DFT results

Within r2SCAN+rVV10, the reaction SnH4(g) + H* → SnH3* + H2(g) (exchange with a surface group; the molecule's Sn atom gives one of its own H atoms to the leaving group, and takes the surface's) at a surface Si atom at a step's edge on H-covered Si(001)-2×1 with unrebonded SB steps (4.73 nm² cell) (remark: not checked against measurements) is found to have an adsorption energy before reaction (negative if bound) of -0.22 eV, a reaction energy (from the separated reactants to the separated products) of -0.33 eV, a reaction energy (from the separated reactants to the adsorbed products, before desorption) of -0.37 eV and a desorption energy of the gaseous product of 0.04 eV.

Within RPBE//r2SCAN+rVV10, the reaction O-H* + InMe3 → O-InMe2* + CH4 (first ligand exchange) on α-quartz SiO2(10-10) with 7.6 vicinal silanol groups per nm² (cell cross-section 1.31 nm² parallel to the surface) (remark: not checked against measurements) is found to have an adsorption energy before reaction (negative if bound) of 0.18 eV, a reaction energy (from the separated reactants to the separated products) of -1.27 eV, a reaction energy (from the separated reactants to the adsorbed products, before desorption) of -1.17 eV and a desorption energy of the gaseous product of -0.11 eV.

The etch step (*Ge)(*GeH)2Ge• + Br2(g) → (*Ge)(*GeH)2GeBr + Br(g) (the dangling bond taking Br from Br2) on Ge(110), with one H on each top Ge atom (1.36 nm² cell) was studied in rev-vdW-DF2//r2SCAN+rVV10 (remark: not checked against measurements; without the halogen atom's spin-orbit coupling), where its adsorption energy before reaction (negative if bound) equals -0.55 eV, its reaction energy (from the separated reactants to the separated products) equals -0.87 eV and its reaction energy (from the separated reactants to the adsorbed products, before desorption) equals -1.79 eV.

The etch step *TiF + HCl(g) → *TiF-Cl + H (on 1 O), where Cl is shared with Ti (HCl splitting its H-Cl bond) on fluorinated anatase TiO2(101) with 5.2 terminal and 5.2 bridging F per nm² (at a site with one Ti that starts bonded to O at 1.86, O at 1.93, O at 1.93, O at 1.96, O at 2.00 and F at 1.98 Å, 1.16 nm² cell) was studied in RPBE//r2SCAN+rVV10 (remark: not checked against measurements), where its adsorption energy before reaction (negative if bound) equals 0.08 eV and its reaction energy (from the separated reactants to the product) equals 2.05 eV.

Within r2SCAN+rVV10, the reaction O-AlMeCl* + H2O → O-AlCl(OH)* + CH4 (co-reactant's ligand exchange; following O-H* + AlMe2Cl → O-AlMeCl* + CH4; the grafted Al is bonded to two O and one OH of the surface) on hydroxylated monoclinic HfO2(001), with 7.6 bridging OH per nm² (1.06 nm² cell) (remark: not checked against measurements) is found to have an adsorption energy before reaction (negative if bound) of -1.16 eV, a reaction energy (from the separated reactants to the separated products) of -1.62 eV, a reaction energy (from the separated reactants to the separated products, at the best site found) of -2.05 eV, a reaction energy (from the separated reactants to the adsorbed products, before desorption) of -1.89 eV and a desorption energy of the gaseous product of 0.27 eV.

The reaction GeH4(g) → GeH3* + H* (dissociative adsorption) at the two atoms of one dimer (bare As and bare As) on bare GaAs(001)-c(4×4) (β structure) (dimer located midway along its block, lateral cell area 1.28 nm²) was studied in rev-vdW-DF2//r2SCAN+rVV10 (remark: not checked against measurements), where its adsorption energy before reaction (negative if bound) equals -0.22 eV.

Within HSE06-D3(BJ)//r2SCAN+rVV10, the etch step Cl2(g) → Cl (held as an anion, near the surface but with no covalent bond to it) + Cl (on its neighbour Si and a further Ge), with the surface's Si-Ge parted (the first reaction of Cl2 near the Si-Si back bond of (*Ge)(*Si)SiCl2; once the site has reacted with 1 Cl2) on Si0.5Ge0.5(100)-(2×1), with one Cl on each dimer atom (simulation cell with a 1.22 nm² cross-section parallel to the surface) (remark: not checked against measurements; includes the strain of a crowded layer; one random arrangement of the alloy) is found to have an adsorption energy before reaction (negative if bound) of -0.22 eV and a reaction energy (from the separated reactants to the product) of 0.47 eV.

The etch step (*N)SiF3 + Cl(g) → *N• + SiClF3(g) (Cl• breaking the last Si-N back bond, from the Si side; once the site has reacted with 2 HF) on β-Si3N4(0001) with 6.0 F and 6.0 NH per nm² (1.50 nm² cell) was studied in RPBE//r2SCAN+rVV10 (remark: not checked against measurements; without the halogen atom's spin-orbit coupling), where its adsorption energy before reaction (negative if bound) equals -0.24 eV, its reaction energy (from the separated reactants to the separated products) equals -0.81 eV and its reaction energy (from the separated reactants to the adsorbed products, before desorption) equals -0.66 eV.

The ligand transfer F* + Ga(CH3)3 → CH3* + GaF(CH3)2, which hands CH3 to a top Al atom (originally bonded to 2 O and 2 F) on fluorinated α-Al2O3(0001), with 10.2 F per nm² (1.37 nm² cell) was studied in rev-vdW-DF2//r2SCAN+rVV10 (remark: not checked against measurements; a ligand has nearly transferred in the adsorbed state; the starting site has a lower form), where its adsorption energy before reaction (negative if bound) equals -0.83 eV.

The reaction AlMe2Cl → AlMeCl* + Me* (dissociative adsorption) on clean (100) surface of TiN (cell cross-section 1.16 nm² parallel to the surface) was studied in RPBE//r2SCAN+rVV10 (remark: not checked against measurements; its electronic state is in doubt), where its adsorption energy before reaction (negative if bound) equals -0.80 eV, its reaction energy (from the separated reactants to the product) equals 0.98 eV and its reaction energy (from the separated reactants to the product, at the best site found) equals 0.43 eV.

The reaction H2Se(g) → SeH* + H* (dissociative adsorption; SeH goes to the Al atom and H to the As atom) at two bonded surface atoms (bare Al and bare As) on clean AlAs(110) (1.36 nm² cell) was studied in HSE06-D3(BJ)//r2SCAN+rVV10 (remark: not checked against measurements), where its adsorption energy before reaction (negative if bound) equals -1.22 eV and its reaction energy (from the separated reactants to the product) equals -1.53 eV.

The reaction O-H* + BCl3 → O-BCl2* + HCl (first ligand exchange) on hydroxylated w-ZnO(10-10) (3.0 terminal OH, 3.0 bridging OH and 3.0 H2O per nm²) (cell cross-section 1.34 nm² parallel to the surface) was studied in rev-vdW-DF2//r2SCAN+rVV10 (remark: not checked against measurements; other bonds change too), where its adsorption energy before reaction (negative if bound) equals -1.63 eV and its reaction energy (from the separated reactants to the separated products) equals -0.67 eV.